DFT results

Calculations on Cr at an interstitial site neighboring a substitutional Zn dopant (Cr_{i}–Zn_{Si}) in diamond cubic silicon (space group Fd-3m) (charge -1, spin 5/2, about C3v symmetry, nucleus: Si with 4 Si at 2.36 Å, 4.53 Å from the atom with the most spin, mean of 3 alike) with PBEsol on HSE06 geometries (remark: the isotropic part lacks core polarization) yield an isotropic ²⁹Si hyperfine coupling a of -5.22 MHz and an axial ²⁹Si hyperfine coupling b (A∥ = a + 2b) of -0.06 MHz. Calculations on S on C's site next to interstitial F in 4H-SiC (space group P63mc) (4H polytype, charge 0, spin 1/2, on the hexagonal site of C, about Cs symmetry, nucleus: Si with 4 C at 1.88 to 1.89 Å, 2.73 Å from the atom with the most spin) with PBEsol on HSE06 geometries (remark: probably depends on the cell's size; a mean over unlike nuclei or directions; the isotropic part lacks core polarization) yield an isotropic ²⁹Si hyperfine coupling a of 1.16 MHz and an axial ²⁹Si hyperfine coupling b (A∥ = a + 2b) of -1.86 MHz.